DFT results

rev-vdW-DF2 run on CH₃CHOH adsorbed on CH₂CHCH₂-precovered Ru(0001) with 2.9 CH₂CHCH₂ per nm², 1.02 nm² cell finished: shortest C–Ru bond length between adsorbate and surface = 2.15 angstrom, shortest H–Ru bond length between adsorbate and surface = 1.95 angstrom, shortest O–Ru bond length between adsorbate and surface = 2.29 angstrom, maximum C-H bond length within the adsorbate = 1.16 angstrom, C–C bond length in the adsorbate = 1.52 angstrom, carbon–oxygen bond length in the adsorbate = 1.49 angstrom
RPBE on rescaled rev-vdW-DF2 geometries run on inward diffusion of O on Si/Ti-terminated TiSi₂ (C54) (131), axes a < b < c, the most weakly bound atom of an adsorbed layer of 9.5 O atoms/nm² (7 per cell), with the others left on the surface, from its most stable site up to 2.15 Å deep to that 2.15 to 4.3 Å deep (remark: not checked against measurements; a lower route may have been missed; not the effective barrier, as the route passes a lower minimum that would trap the atom) finished: E_TS − E_IS without zero-point energy = 2.26 eV
r2SCAN+rVV10//rev-vdW-DF2 run on the reaction CoH(PF3)4(g) + 1/2 H2O2(g) → Co(s) + 4 PF3(g) + H2O(g) (remark: this method missed its lab check, putting depositions too far uphill) finished: reaction energy from total electronic energies = 1.03 eV, reaction free energy at 200 °C with each gas at 1 bar = -1.86 eV, reaction free energy at 300 °C with each gas at 1 bar = -2.42 eV, reaction free energy at 400 °C with each gas at 1 bar = -2.96 eV
RPBE//rev-vdW-DF2 run on reaction Rh(C2H4)2(acac)* → Rh(CH3C(O)CHC(CH2)O)(C2H4)2* + H* on Rh(111) precovered with 5.1 C2H5 per nm², 1.57 nm² cell, acac: acetylacetonate (remark: the barrier may be too high, as the path starts above the reactants' lowest state; it binds differently on the clean surface) finished: change in transition-state energy from the clean surface, with both energies relative to the gas = 1.81 eV